Simulation summary

| compound | symmetry | system | functional | result |
|---|---|---|---|---|
| Ba2CdWO6 | I4/m | - | PET-OMAD-S (machine-learned potential) | VRH shear modulus G 41.18 GPa; VRH Young's modulus 111.4 GPa; single-crystal elastic constant C11 192.2 GPa; single-crystal elastic constant C12 84.11 GPa; single-crystal elastic constant C13 95.74 GPa; single-crystal elastic constant C33 202.1 GPa |
| K3NaMoWO8 | P3m1 | -0.5% uniaxial strain along [11-20] | SCAN0 | computed bandgap 7.3 eV |
| Ag3Sb11 | Cm | - | r²SCAN | electron effective mass 0.30 m_0 |
| Lu3ScS8 | P1 | on the lattice of YLu3S8 | GGA-PBEsol | computed bandgap 1.6 eV |